DFT results

Within HSE06, a pair made of silicon-site magnesium and silicon-site magnesium in 4H-silicon carbide (4H polytype, charge -1, spin 3/2, on the hexagonal site of Si and the quasi-cubic site of Si, about C1 symmetry, nucleus: Mg with 4 C at 2.05 to 2.15 Å, part of the defect, 2.09 Å from the atom with the most spin) (remark: the isotropic part lacks core polarization) is found to have an A_iso(²⁵Mg) of 3.33 MHz and a ²⁵Mg axial hyperfine parameter b (A∥ = a + 2b) of -0.97 MHz.